DFT results

A C atom (bonded to 2 O and C, and to O of the surface) of intact adsorbed CF3COOH on OH-terminated m-ZrO2(-111) (4.5 bridging OH nm⁻²) (coverage = 0.75/nm2) was studied in r2SCAN on r2SCAN+rVV10 geometries (remark: at best metastable, as a reacted form is lower; a bond of the surface opens), where its Bader effective charge of carbon in the ground state equals 1.75 e, its QTAIM charge of C in the presence of the core hole, including the hole's charge equals 0.54 e and its Bader electrons gained by the adsorbate upon core-hole creation (overestimates the charge transfer) equals 0.70.

A C atom (in C6H16NSi; bonded to 3 H and C; one of 4 alike) of reacted SiH3(NiPr2) (split into C6H16NSi (on O) and H (on Zn)) on hydroxyl-terminated wurtzite ZnO(0001) with bridging OH at a surface density of 5.6 nm⁻² (coverage = 0.92/nm2) was studied in r2SCAN on r2SCAN+rVV10 geometries (remark: the slab has an unscreened polarization field; other products may be lower), where its Bader effective charge of carbon in the ground state equals 0.02 e, its QTAIM charge of C in the presence of the core hole, including the hole's charge equals -1.09 e, its Bader electrons gained by the adsorbate upon core-hole creation (overestimates the charge transfer) equals 0.10 and its range of initial-state C 1s core-level shifts among like atoms (max − min) equals 0.30 eV.

Within r2SCAN on r2SCAN+rVV10 geometries, a C atom (bonded to H and 2 C; one of 2 alike) of intact adsorbed pyrrole on distorted cubic TaN(100) without adsorbates (coverage = 0.65/nm2) (remark: the thin slab distorts; the surface is metastable, as it has a lower form) is found to have a Bader effective charge of carbon in the ground state of -0.06 e, a QTAIM charge of C in the presence of the core hole, including the hole's charge of -1.29 e, a Bader electrons gained by the adsorbate upon core-hole creation (overestimates the charge transfer) of 0.67 and a range of initial-state C 1s core-level shifts among like atoms (max − min) of 0.08 eV.

Within r2SCAN on r2SCAN+rVV10 geometries, a C atom (bonded to H, C and N; C-C 1.36 Å, C-N 1.38 Å) of intact adsorbed pyrrole on bare Ge(100), with buckled dimers (p(2×2)) (coverage 0.78 per nm²) is found to have a Bader effective charge of carbon in the ground state of 0.25 e.

Within r2SCAN on r2SCAN+rVV10 geometries, a C atom (in C5HF6O2; bonded to 3 F and C; C-F 1.31 to 1.47 Å, C-C 1.50 Å) of reacted hexafluoroacetylacetone (enol) (split into C5HF6O2 (on Ga and N) and H (on N)) on clean GaN(10-10) surface (coverage = 1.01/nm2) (remark: other products may be lower) is found to have a Bader effective charge of carbon in the ground state of 1.71 e.

Within r2SCAN on r2SCAN+rVV10 geometries, a C atom (bonded to H and 2 C, and to 3 Co of the surface; one of 2 alike) of intact adsorbed Mo(C6H6)2 on pristine cobalt (0001) substrate (coverage = 1.19/nm2) (remark: partly dissociated, with a bond stretched by over 18%) is found to have a Bader effective charge of carbon in the ground state of -0.28 e, a QTAIM charge of C in the presence of the core hole, including the hole's charge of -1.23 e and a Bader electrons gained by the adsorbate upon core-hole creation (overestimates the charge transfer) of 0.91.

Within r2SCAN on r2SCAN+rVV10 geometries, a C atom (in C4H10O2Sb; bonded to 2 H, O and C; C-O 1.44 Å, C-C 1.51 Å) of the adsorbed product of the step O-H* + Sb(OEt)3 → O-Sb(OEt)2* + EtOH on hydroxylated α-cristobalite SiO2(101) (single silanols, 4.9 OH/nm²) (coverage = 0.61/nm2) (remark: the product may have lower forms; less sure, as electrons probably drifted into a level that the hole pulls down) is found to have a QTAIM charge of C in the presence of the core hole, including the hole's charge of -0.56 e and a Bader electrons gained by the adsorbate upon core-hole creation (overestimates the charge transfer) of 0.10.

A C atom (bonded to 3 H and N; one of 8 alike) of intact adsorbed Sn(NMe2)4 on fluorinated monoclinic HfO2(-111) surface (18.3 F/nm²) (coverage = 0.76/nm2) was studied in r2SCAN on r2SCAN+rVV10 geometries (remark: the surface is metastable, as it has a lower form; a bond of the surface opens), where its Bader effective charge of carbon in the ground state equals 0.28 e, its QTAIM charge of C in the presence of the core hole, including the hole's charge equals -0.80 e, its Bader electrons gained by the adsorbate upon core-hole creation (overestimates the charge transfer) equals 0.08 and its range of initial-state C 1s core-level shifts among like atoms (max − min) equals 0.63 eV.

A C atom (bonded to H and 2 C, and to Ni of the surface) of intact adsorbed Ru(EtCp)2 on pristine (010) facet of Pnma NiSi (smallest lattice constant b) (coverage = 0.44/nm2) was studied in r2SCAN on r2SCAN+rVV10 geometries (remark: the thin slab distorts; the surface is metastable, as it has a lower form; partly dissociated, with a bond stretched by over 18%), where its Bader effective charge of carbon in the ground state equals -0.09 e, its QTAIM charge of C in the presence of the core hole, including the hole's charge equals -1.27 e and its Bader electrons gained by the adsorbate upon core-hole creation (overestimates the charge transfer) equals 0.77.

A C atom (in CH3AlCl; bonded to 3 H and Al) of reacted AlMe2Cl (split into CH3AlCl2 (with Cl from the slab, on Cl) and CH3 (on Si)) on Si0.5Ge0.5(100)-(2×1), with one Cl on each dimer atom (coverage 0.82 per nm²) was studied in r2SCAN on r2SCAN+rVV10 geometries (remark: one random arrangement of the alloy; other products may be lower), where its Bader effective charge of carbon in the ground state equals -0.71 e, its QTAIM charge of C in the presence of the core hole, including the hole's charge equals -1.37 e and its Bader electrons gained by the adsorbate upon core-hole creation (overestimates the charge transfer) equals 0.13.

A C atom (bonded to 3 H and Si; one of 3 alike) of intact adsorbed SiMe3(OMe) on bare TiSi2 (001) substrate (C54 phase) (coverage = 0.64/nm2) was studied in r2SCAN on r2SCAN+rVV10 geometries (remark: the thin slab distorts; the surface is metastable, as it has a lower form; at best metastable, as a reacted form is lower; a bond of the surface opens; the hole is probably overscreened in this small cell), where its QTAIM charge of C in the presence of the core hole, including the hole's charge equals -1.46 e and its Bader electrons gained by the adsorbate upon core-hole creation (overestimates the charge transfer) equals 0.30.

Within r²SCAN, vanadium replacing Si next to a C antisite on the Si site in 4H-carborundum (4H polytype, charge state +1, first Si site: 4 C neighbours at 1.88–1.89 Å, second Si site: 4 C neighbours at 1.89–1.90 Å) is found to have a Bader charge on a single C atom at 3.3 Å from the defect centre of -2.33 e, a mean Bader charge on 4 Si atoms at 4.0 Å from the defect centre of 2.71 e and a Bader charge on a single Si atom at 4.5 Å from the defect centre of 2.71 e.

Within r2SCAN on r2SCAN+rVV10 geometries, a C atom (bonded to 2 H and 2 C; C-C 1.49 to 1.53 Å) of intact adsorbed Ru(EtCp)2 on bare β-Si3N4(0001) (coverage 0.67 per nm²) (remark: the surface is metastable, as it has a lower form; partly dissociated, with a bond stretched by over 18%) is found to have a Bader effective charge of carbon in the ground state of 0.05 e, a QTAIM charge of C in the presence of the core hole, including the hole's charge of -1.11 e and a Bader electrons gained by the adsorbate upon core-hole creation (overestimates the charge transfer) of 0.22.

Within r2SCAN on r2SCAN+rVV10 geometries, a C atom (in C12H10Co2O6; bonded to H, C and 2 Co) of reacted dicobalt hexacarbonyl tert-butylacetylene (rearranged) on pristine aluminum (111) substrate (coverage = 0.91/nm2) (remark: other products may be lower; a charge-transfer final state, so the main line may lie higher) is found to have a QTAIM charge of C in the presence of the core hole, including the hole's charge of -1.27 e and a Bader electrons gained by the adsorbate upon core-hole creation (overestimates the charge transfer) of 0.82.

Within r2SCAN on r2SCAN+rVV10 geometries, a C atom (in C4H9O; bonded to O and 3 C) of reacted Hf(OtBu)4 (split into C12H27HfO3 (on O) and C4H9O (on Mo)) on O-covered Mo(110) (0.50 ML, threefold sites, 2×1) (coverage = 0.55/nm2) (remark: other products may be lower) is found to have a Bader effective charge of carbon in the ground state of 0.49 e, a QTAIM charge of C in the presence of the core hole, including the hole's charge of -0.59 e and a Bader electrons gained by the adsorbate upon core-hole creation (overestimates the charge transfer) of 0.44.

Within r2SCAN on r2SCAN+rVV10 geometries, a C atom (bonded to H and 2 C; one of 3 alike) of intact adsorbed pyridine on clean In0.5Ga0.5As(110) surface (coverage = 0.69/nm2) (remark: the alloy is an ordered stand-in; less sure, as electrons probably drifted into a level that the hole pulls down) is found to have a QTAIM charge of C in the presence of the core hole, including the hole's charge of -1.23 e and a Bader electrons gained by the adsorbate upon core-hole creation (overestimates the charge transfer) of 0.36.

A C atom (bonded to 3 H and Hf, and to 2 Ru of the surface) of intact adsorbed HfCp2Me2 on pristine ruthenium (0001) substrate (coverage = 0.99/nm2) was studied in r2SCAN on r2SCAN+rVV10 geometries (remark: partly dissociated, with a bond stretched by over 18%), where its Bader effective charge of carbon in the ground state equals -0.38 e, its QTAIM charge of C in the presence of the core hole, including the hole's charge equals -1.13 e and its Bader electrons gained by the adsorbate upon core-hole creation (overestimates the charge transfer) equals 0.79.

Within r2SCAN on r2SCAN+rVV10 geometries, a C atom (in C4F2; bonded to 2 C, and to 3 Ta of the surface) of reacted hexafluorobutadiene (split into 4 × F (on Ta) and C4F2 (on Ta)) on pristine tantalum (110) substrate (coverage = 0.81/nm2) (remark: other products may be lower) is found to have a Bader effective charge of carbon in the ground state of -0.70 e, a QTAIM charge of C in the presence of the core hole, including the hole's charge of -1.43 e and a Bader electrons gained by the adsorbate upon core-hole creation (overestimates the charge transfer) of 0.93.

A C atom (in C9H21O3Ti; bonded to H, O and 2 C; one of 3 alike) of the adsorbed product of the step O-H* + Ti(OiPr)4 → O-Ti(OiPr)3* + iPrOH on amorphous Ta2O5 with 4.7 OH groups/nm² (coverage = 0.79/nm2) was studied in r2SCAN on r2SCAN+rVV10 geometries (remark: one small patch, and a learned potential made the glass; the surface is metastable, as it has a lower form; the product may have lower forms), where its Bader effective charge of carbon in the ground state equals 0.52 e, its QTAIM charge of C in the presence of the core hole, including the hole's charge equals -0.55 e, its Bader electrons gained by the adsorbate upon core-hole creation (overestimates the charge transfer) equals 0.13 and its range of initial-state C 1s core-level shifts among like atoms (max − min) equals 0.10 eV.

A C atom (bonded to H and 2 C) of intact adsorbed acetylacetone (enol) on bare 2×2 adatom–rest-atom reconstructed (111) face of Si (coverage = 0.65/nm2) was studied in r2SCAN on r2SCAN+rVV10 geometries (remark: the real surface's full reconstruction is left out; at best metastable, as a reacted form is lower), where its Bader effective charge of carbon in the ground state equals 0.06 e, its QTAIM charge of C in the presence of the core hole, including the hole's charge equals -1.24 e and its Bader electrons gained by the adsorbate upon core-hole creation (overestimates the charge transfer) equals 0.31.

A C atom (in C5HF6O2; bonded to O and 2 C; one of 2 alike) of reacted hexafluoroacetylacetone (enol) (split into C5HF6O2 (on Cu) and H (on O)) on clean Cu2O(111) surface (coverage = 0.81/nm2) was studied in r2SCAN on r2SCAN+rVV10 geometries (remark: another termination may be more stable; the surface is metastable, as it has a lower form; includes a rearrangement of the slab; other products may be lower; less sure, as electrons probably drifted into a level that the hole pulls down), where its QTAIM charge of C in the presence of the core hole, including the hole's charge equals -0.31 e and its Bader electrons gained by the adsorbate upon core-hole creation (overestimates the charge transfer) equals 0.72.

Within r2SCAN on r2SCAN+rVV10 geometries, a C atom (bonded to 3 H and O; one of 4 alike) of intact adsorbed Ti(OMe)4 on hydroxylated α-Al2O3(0001) (15.3 bridging OH/nm²) (coverage = 0.73/nm2) is found to have a Bader effective charge of carbon in the ground state of 0.52 e, a QTAIM charge of C in the presence of the core hole, including the hole's charge of -0.56 e, a Bader electrons gained by the adsorbate upon core-hole creation (overestimates the charge transfer) of 0.09 and a range of initial-state C 1s core-level shifts among like atoms (max − min) of 0.10 eV.

Within r2SCAN on r2SCAN+rVV10 geometries, a C atom (in C4H12N2Si; bonded to 3 H and N; one of 4 alike) of reacted SiH2(NMe2)2 (split into C4H12N2Si (on Ir and O), H (on O) and H (on Ir)) on Ir(111), with a quarter layer of O in fcc hollows (2×2) (coverage 0.98 per nm²) (remark: other products may be lower; the hole is probably overscreened in this small cell) is found to have a QTAIM charge of C in the presence of the core hole, including the hole's charge of -0.77 e and a Bader electrons gained by the adsorbate upon core-hole creation (overestimates the charge transfer) of 0.52.

Within r2SCAN on r2SCAN+rVV10 geometries, a C atom (bonded to O and 2 C, and to O of the surface) of intact adsorbed hexafluoroacetylacetone (enol) on clean bixbyite In2O3(111) surface (coverage = 0.56/nm2) is found to have a Bader effective charge of carbon in the ground state of 1.04 e, a QTAIM charge of C in the presence of the core hole, including the hole's charge of -0.06 e and a Bader electrons gained by the adsorbate upon core-hole creation (overestimates the charge transfer) of 0.67.

A C atom (in C3H8O2Ti; bonded to H, O and 2 C) of the adsorbed product of the step (O)2Ti(OiPr)2* + H2O → (O)2Ti(OH)(OiPr)* + iPrOH (earlier: Ti(OiPr)4 binds at O-H and loses OiPr as iPrOH, then the grafted group loses OiPr as iPrOH to another O-H) on anatase TiO2(001) hydroxylated to 4.7 terminal OH groups/nm² (coverage = 0.78/nm2) was studied in r2SCAN on r2SCAN+rVV10 geometries (remark: the real surface's full reconstruction is left out; the product may have lower forms), where its Bader effective charge of carbon in the ground state equals 0.50 e, its QTAIM charge of C in the presence of the core hole, including the hole's charge equals -0.53 e and its Bader electrons gained by the adsorbate upon core-hole creation (overestimates the charge transfer) equals 0.17.

A C atom (bonded to 2 H and 2 C; one of 4 alike) of intact adsorbed HexSH on pristine copper (111) substrate (coverage = 0.67/nm2) was studied in r2SCAN on r2SCAN+rVV10 geometries, where its Bader effective charge of carbon in the ground state equals 0.00 e, its QTAIM charge of C in the presence of the core hole, including the hole's charge equals -1.07 e, its Bader electrons gained by the adsorbate upon core-hole creation (overestimates the charge transfer) equals 0.31 and its range of initial-state C 1s core-level shifts among like atoms (max − min) equals 0.64 eV.

A C atom (bonded to 2 H, N and C; one of 4 alike) of intact adsorbed SiH2(NEt2)2 on clean MgO(100) surface (coverage = 0.57/nm2) was studied in r2SCAN on r2SCAN+rVV10 geometries, where its Bader effective charge of carbon in the ground state equals 0.36 e, its QTAIM charge of C in the presence of the core hole, including the hole's charge equals -0.75 e and its Bader electrons gained by the adsorbate upon core-hole creation (overestimates the charge transfer) equals 0.11.

Within r2SCAN on r2SCAN+rVV10 geometries, a C atom (bonded to O and Mo; one of 5 alike) of intact adsorbed Mo(CO)6 on clean (010) surface of β-Ga2O3 (coverage = 0.73/nm2) (remark: the surface is metastable, as it has a lower form; less sure, as electrons probably drifted into a level that the hole pulls down) is found to have a QTAIM charge of C in the presence of the core hole, including the hole's charge of 0.36 e and a Bader electrons gained by the adsorbate upon core-hole creation (overestimates the charge transfer) of 0.29.

Within r2SCAN on r2SCAN+rVV10 geometries, a C atom (in C5H5Mg; bonded to H and 2 C; one of 2 alike) of the adsorbed product of the step N-H* + MgCp2 → N-Mg(C5H5)* + CpH on AlN(10-10) with 1 ML of NH2 on Al and 1 ML of H on N (1 ML = one per top-layer atom of that element) (coverage = 1.08/nm2) (remark: the product may have lower forms) is found to have a Bader effective charge of carbon in the ground state of -0.16 e, a QTAIM charge of C in the presence of the core hole, including the hole's charge of -1.24 e, a Bader electrons gained by the adsorbate upon core-hole creation (overestimates the charge transfer) of 0.11 and a range of initial-state C 1s core-level shifts among like atoms (max − min) of 0.14 eV.

Within r2SCAN on r2SCAN+rVV10 geometries, a C atom (in C6H18N3Zr; bonded to 3 H and N; one of 6 alike) of the adsorbed product of the step O-H* + Zr(NMe2)4 → O-Zr(NMe2)3* + HNMe2 on hydroxylated (0001) slab of hexagonal La2O3 (OH coverage: 10.0 nm⁻²) (coverage = 0.83/nm2) (remark: one of several forms of this termination; the surface is metastable, as it has a lower form; the product may have lower forms) is found to have a Bader effective charge of carbon in the ground state of 0.38 e and a range of initial-state C 1s core-level shifts among like atoms (max − min) of 0.39 eV.

A C atom (in C6H17HfN2O; bonded to 3 H and C; one of 2 alike) of the adsorbed product of the step O-Hf(NEtMe)3* + H2O → O-Hf(NEtMe)2(OH)* + HNEtMe (earlier: Hf(NEtMe)4 binds at O-H and loses NEtMe as HNEtMe) on amorphous InGaZnO4 with 6.9 OH groups/nm² (coverage = 0.86/nm2) was studied in r2SCAN on r2SCAN+rVV10 geometries (remark: one small patch, and a learned potential made the glass; the surface is metastable, as it has a lower form; the product may have lower forms), where its Bader effective charge of carbon in the ground state equals 0.01 e, its QTAIM charge of C in the presence of the core hole, including the hole's charge equals -1.07 e, its Bader electrons gained by the adsorbate upon core-hole creation (overestimates the charge transfer) equals 0.10 and its range of initial-state C 1s core-level shifts among like atoms (max − min) equals 0.20 eV.

A C atom (in CH3; bonded to 3 H, and to Pt of the surface; one of 2 alike) of reacted GaMe3 (split into CH3Ga (on Pt) and 2 × CH3 (on Pt)) on pristine platinum (111) substrate (coverage = 0.94/nm2) was studied in r2SCAN on r2SCAN+rVV10 geometries (remark: other products may be lower), where its Bader effective charge of carbon in the ground state equals -0.10 e, its QTAIM charge of C in the presence of the core hole, including the hole's charge equals -1.06 e, its Bader electrons gained by the adsorbate upon core-hole creation (overestimates the charge transfer) equals 0.78 and its range of initial-state C 1s core-level shifts among like atoms (max − min) equals 0.06 eV.